DFT results

At the PBEsol+DMFT level, P substituting for Se (site 1 of 4) in VSnS2Se2 [Pm] (12.5% P) shows a largest lasting moment of a d shell in the paramagnet of 1.057 μB and a largest instantaneous moment of a d shell of 1.993 μB.

At the PBEsol+D3(BJ) level, InSb5Te9 [P31m] (remark: doubtful: it includes the strain energy of another functional's geometry) shows an energy of mixing from Sb2Te3 and In2Te3 in the P-3m1 structure of -7.579 meV/atom.